| Crystal | Symmetry | System | Theory | Result |
|---|---|---|---|---|
| scandium rhodium germanide ScRhGe | P4/nmm | - | r2SCAN meta-GGA | mean ε2 over 800–2500 nm (interband only, no Drude term) 28 |
| Hf-In-Bi compound HfInBi2 | R-3m | - | r2SCAN+rVV10 | 5d-projected local density of states at the Fermi level per eV per hafnium atom 0.49; 5s-projected local density of states at the Fermi level per eV per indium atom 0.12; 5p-projected local density of states at the Fermi level per eV per indium atom 0.22; 6s-projected local density of states at the Fermi level per eV per bismuth atom 0.016; 6p-projected local density of states at the Fermi level per eV per bismuth atom 0.23 |
| CdMnBr4 | P2/m | - | r2SCAN+U+rVV10 | closest Mn–Br contact distance 2.71 angstrom; closest Cd–Br contact distance 2.77 angstrom |
| yttrium manganese iridium silicide YMnIrSi2 | I-4m2 | 193Ir Mössbauer parameters | r2SCAN meta-GGA | Ir isomer shift δ (vs. Ir metal) 0.17 mm/s |